| crystal | space group | method | result |
|---|---|---|---|
| Ag2HgSnSe2S2 | Fmm2 | r2SCAN+rVV10 | per-atom electron population of the occupied Ag(4d) states 9.8; Ag 4d-band center vs. EF (occupied states) -3.40 eV; per-atom electron population of the occupied Hg(5d) states 10; Hg 5d-band center vs. EF (occupied states) -6.92 eV; per-atom electron population of the occupied Sn(5s) states 1.2; Sn 5s-band center vs. EF (occupied states) -8.76 eV |
| orthorhombic Al₂Ru₃Ge | #65 | r2SCAN | reflectance at 450 nm 41 %; reflectance at 550 nm 31 %; reflectance at 633 nm 23 %; reflectance at 650 nm 23 % |